DFT results

Crystal  Space group  System  Functional  Remark  Ω$_{rel}$ [Å³]
TaN  P$\bar{6}$2m  He interstitial, most stable site, He next to 4 Ta and 6 N  r2SCAN  rough, from a coarse k-mesh  4.5